{"formula": "single Pd adatom at an A step (with a square microfacet) of Ir(111)", "xc": "transition-state theory on RPBE with r2SCAN+rVV10's prefactor", "remark": "the same calculation in r2SCAN+rVV10 missed its lab check on barriers", "rate per path of hopping on the terrace (25 °C) [s⁻¹]": 2.4e+09, "rate per path of hopping on the terrace (100 °C) [s⁻¹]": 9.1e+09, "rate per path of hopping on the terrace (250 °C) [s⁻¹]": 4.2e+10}
{"formula": "single Pt adatom at a close-packed step of Nb(110)", "xc": "transition-state theory on PBEsol", "remark": "the same calculation in r2SCAN+rVV10 missed its lab check on barriers", "rate per path of hopping on the terrace (25 °C) [s⁻¹]": 370, "rate per path of hopping on the terrace (100 °C) [s⁻¹]": 30000, "rate per path of hopping on the terrace (250 °C) [s⁻¹]": 4.5e+06, "rate per path of hopping on the terrace (400 °C) [s⁻¹]": 7.1e+07}
{"formula": "single Fe adatom at a close-packed step of Ag(100)", "xc": "transition-state theory on RPBE with r2SCAN+rVV10's prefactor", "remark": "the same calculation in r2SCAN+rVV10 missed its lab check on barriers; the adatom is metastable, as it's lower once it enters or rearranges the surface", "rate per path of hopping on the terrace (25 °C) [s⁻¹]": 4600, "rate per path of hopping on the terrace (100 °C) [s⁻¹]": 290000, "rate per path of hopping on the terrace (250 °C) [s⁻¹]": 3.2e+07, "rate per path of hopping on the terrace (400 °C) [s⁻¹]": 4.3e+08}
{"formula": "a single Nb adatom at a close-packed step of Ta(110)", "xc": "transition-state theory on RPBE with PBEsol's prefactor", "remark": "the same calculation in r2SCAN+rVV10 missed its lab check on barriers", "rate per path of hopping on the terrace (25 °C) [s⁻¹]": 220000, "rate per path of hopping on the terrace (100 °C) [s⁻¹]": 5.5e+06, "rate per path of hopping on the terrace (250 °C) [s⁻¹]": 2.2e+08, "rate per path of hopping on the terrace (400 °C) [s⁻¹]": 1.6e+09}
{"formula": "single Ni adatom at an A step (with a square microfacet) of Rh(111)", "xc": "transition-state theory on RPBE with PBEsol's prefactor", "remark": "the same calculation in r2SCAN+rVV10 missed its lab check on barriers", "rate per path of hopping on the terrace (25 °C) [s⁻¹]": 9.2e+09, "rate per path of hopping on the terrace (100 °C) [s⁻¹]": 2.9e+10, "rate per path of hopping on the terrace (250 °C) [s⁻¹]": 1e+11}
{"formula": "single Zr adatom at an A step (with a square microfacet) of Ni(111)", "xc": "transition-state theory on RPBE", "remark": "the same calculation in r2SCAN+rVV10 missed its lab check on barriers", "rate per path of hopping on the terrace (25 °C) [s⁻¹]": 6.7e+10}
{"formula": "single Zn adatom at a close-packed step of Mo(110)", "xc": "transition-state theory on RPBE with r2SCAN+rVV10's prefactor", "remark": "the same calculation in r2SCAN+rVV10 missed its lab check on barriers", "rate per path of hopping on the terrace (25 °C) [s⁻¹]": 1.5e+09, "rate per path of hopping on the terrace (100 °C) [s⁻¹]": 6.3e+09, "rate per path of hopping on the terrace (250 °C) [s⁻¹]": 3.2e+10, "rate per path of hopping on the terrace (400 °C) [s⁻¹]": 7.9e+10}
{"formula": "single Ti adatom at an A step (with a square microfacet) of Hf(0001)", "xc": "transition-state theory on r2SCAN+rVV10 with PBEsol's prefactor", "remark": "this method missed its lab check on barriers; the slab's magnetism may be an artefact", "rate per path of hopping on the terrace (25 °C) [s⁻¹]": 3.7e+08, "rate per path of hopping on the terrace (100 °C) [s⁻¹]": 2.1e+09, "rate per path of hopping on the terrace (250 °C) [s⁻¹]": 1.4e+10, "rate per path of hopping on the terrace (400 °C) [s⁻¹]": 4.2e+10}
{"formula": "single Hf adatom at an A step (with a square microfacet) of Os(0001)", "xc": "transition-state theory on r2SCAN+rVV10", "remark": "this method missed its lab check on barriers", "rate per path of hopping on the terrace (25 °C) [s⁻¹]": 180000, "rate per path of hopping on the terrace (100 °C) [s⁻¹]": 4.7e+06, "rate per path of hopping on the terrace (250 °C) [s⁻¹]": 1.9e+08, "rate per path of hopping on the terrace (400 °C) [s⁻¹]": 1.5e+09}
{"formula": "Al/Pd(111) (single adatom, B step, triangular microfacet)", "xc": "transition-state theory on RPBE with PBEsol's prefactor", "remark": "the same calculation in r2SCAN+rVV10 missed its lab check on barriers; the adatom is metastable, as it's lower once it enters or rearranges the surface; the slab's magnetism may be an artefact; only a scale, as the barrier is under 3 kT", "rate per path of hopping on the terrace (400 °C) [s⁻¹]": 3.2e+11}
{"formula": "single Au adatom at an A step (with a square microfacet) of Zr(0001)", "xc": "transition-state theory on r2SCAN+rVV10 with PBEsol's prefactor", "remark": "this method missed its lab check on barriers; the slab's magnetism may be an artefact", "rate per path of hopping on the terrace (25 °C) [s⁻¹]": 2.1e+09, "rate per path of hopping on the terrace (100 °C) [s⁻¹]": 7.6e+09, "rate per path of hopping on the terrace (250 °C) [s⁻¹]": 3.4e+10}
{"formula": "isolated Al adatom at an Cu-alloyed B-type step edge on Al(111) (Cu in alternate edge sites)", "xc": "transition-state theory on PBEsol with r2SCAN+rVV10's prefactor", "remark": "the same calculation in r2SCAN+rVV10 missed its lab check on barriers; the added element's arrangement is assumed", "rate per path of hopping on the terrace (25 °C) [s⁻¹]": 8.7e+09, "rate per path of hopping on the terrace (100 °C) [s⁻¹]": 2.8e+10, "rate per path of hopping on the terrace (250 °C) [s⁻¹]": 1.1e+11}